amorphous InGaZnO4 (cooled at 270 K/ps), O atom (bonded to 2 Ga and 1 Zn; 2.80 Å from the defect) at an O vacancy (charge 0; the missing O was bonded to 1 In, 1 Ga and 2 Zn; nearest metals Zn at 1.8 Å, Ga at 1.9 Å, In at 2.0 Å, Zn at 2.5 Å and Zn at 3.7 Å)
functional: HSE06 on r2SCAN geometries
remark: such values missed their lab check; a learned potential made the glass
electric quadrupole coupling constant C_Q of the O-17 nucleus: 5.35 MHz